Simulation summary

PET-OMat-S+D3(BJ) (machine-learned potential) predicts that AuAgS [C2/c, #15] has a bulk elastic modulus of 36 GPa.

MACE-MPA-0 (machine-learned potential) gives In2Y6N [Fm-3m, #225] a bulk elastic modulus of 61 GPa.

DFT-r2SCAN predicts that ZnAgCaSi2 [I-4m2, #119] has a bulk elastic modulus of 82 GPa.

MACE-MPA-0 (machine-learned potential) predicts that PdVS2 [P-6m2, #187] has a bulk elastic modulus of 92 GPa.

DFT-HSE06 predicts that Zr2BN [Cmcm, #63] has a bulk elastic modulus of 219 GPa.

DFT-PBEsol gives SrB6 [Pm-3m, #221] a bulk elastic modulus of 152 GPa.

DFT-PBEsol predicts that SnFeLaPbO6 [Pc, #7] (remark: not the ground state) has a bulk elastic modulus of 162 GPa.

DFT-PBEsol predicts that WC-type VC has a bulk elastic modulus of 293 GPa.

MACE-MPA-0 (machine-learned potential) predicts that Pd3Mg5 [Cmmm, #65] has a bulk elastic modulus of 70 GPa.

SevenNet-l3i5 (machine-learned potential) predicts that BaRhIrSn2 [P4/nmm] has a bulk elastic modulus of 87 GPa.

MACE-MPA-0 (machine-learned potential) gives NiCo2Ir2ZnGa2 [P4mm] a bulk elastic modulus of 192 GPa.

SevenNet-l3i5 (machine-learned potential) predicts that TaLaPb2O6 [R-3, #148] has a bulk elastic modulus of 89 GPa.

DFT-PBEsol gives ZnSrOTe [P63mc, #186] a bulk elastic modulus of 51 GPa.

DFT-HSE06 gives Cu2PtSc [P4/mmm, #123] a bulk elastic modulus of 129 GPa.

MACE-MPA-0 (machine-learned potential) predicts that Bi2Cs [Fd-3m, #227] has a bulk elastic modulus of 32 GPa.

DFT-PBEsol gives NiTa3 [Pm-3n, #223] a bulk elastic modulus of 219 GPa.